Computed values

At the a fit to the RPA's screening (on r2SCAN's bands) level, Rb2AgLuF6 (space group I4/m) shows an inverse screening length of 1.39 Å⁻¹.

According to a fit to the RPA's screening (on r2SCAN's bands), ordered Mg0.8Cd0.2Se (space group Cmc21, No. 36) has an inverse screening length of 1.14 Å⁻¹.